According to DFT-LDA, ZrTiAs2Se2 in C2/m (remark: doubtful: it includes the strain energy of another functional's geometry) has a total-energy difference E − E(ordered Imm2) of 0.797 meV/atom.
According to HSE, Li2SnTe3 in Cc has a total-energy difference E − E(ordered Imm2) of -4.519 meV/atom.
At the r²SCAN level, Cd3S2Te in Cc shows a total-energy difference E − E(ordered Imm2) of -1.720 meV/atom.
At the mBEEF level, Hg3S2Te in Cm (remark: doubtful: it includes the strain energy of another functional's geometry) shows a total-energy difference E − E(ordered Imm2) of 0.014 meV/atom.
At the HSE level, Cu2SiSe3 in Cm (Cm order with 50% unlike pairs) (remark: doubtful: it includes the strain energy of another functional's geometry) shows a total-energy difference E − E(ordered Imm2) of 112.5 meV/atom.
At the PBE0 level, SrPbHf2O6 in Pmma (Pmma order with 33% unlike pairs) (remark: doubtful: it includes the strain energy of another functional's geometry) shows a total-energy difference E − E(ordered Imm2) of 0.498 meV/atom.
According to HSE06+D3(BJ), SbAs in C2/c (remark: doubtful: it includes the strain energy of another functional's geometry) has a total-energy difference E − E(ordered Imm2) of 40.54 meV/atom.
According to r2SCAN+D3(BJ), ordered WS0.5Se1.5 in Cm has a total-energy difference E − E(ordered Imm2) of -1.224 meV/atom.
According to WC, Cu2SnTe3 in Cc (P1 order) (remark: doubtful: it includes the strain energy of another functional's geometry) has a total-energy difference E − E(ordered Imm2) of 1.296 meV/atom.
According to OFR2, Ge2SnSSe2 in C2 (C2 order with 56% unlike pairs) (remark: doubtful: it includes the strain energy of another functional's geometry) has a total-energy difference E − E(ordered Imm2) of -4.866 meV/atom.
According to r²SCAN, Cd2SnZn2Te5 in Cc has a total-energy difference E − E(ordered Imm2) of -5.084 meV/atom.
According to r2SCAN+D3(BJ), Ag3Pd5 in Cm (remark: doubtful: it includes the strain energy of another functional's geometry) has a total-energy difference E − E(ordered Imm2) of -3.783 meV/atom.
According to GGA-PBEsol, ordered PbSe0.75Te0.25 in Cmmm has a total-energy difference E − E(ordered Imm2) of -8.753 meV/atom.
According to HSE, Pb2CdS2Se in C2 has a total-energy difference E − E(ordered Imm2) of 3.059 meV/atom.
According to MACE-MPA-0 (machine-learned potential), Na3BrI2 in Cc has a total-energy difference E − E(ordered Imm2) of -0.566 meV/atom.
At the AM05 level, Cu2GeS3 in Cm (Cm order) (remark: doubtful: it includes the strain energy of another functional's geometry) shows a total-energy difference E − E(ordered Imm2) of 74.41 meV/atom.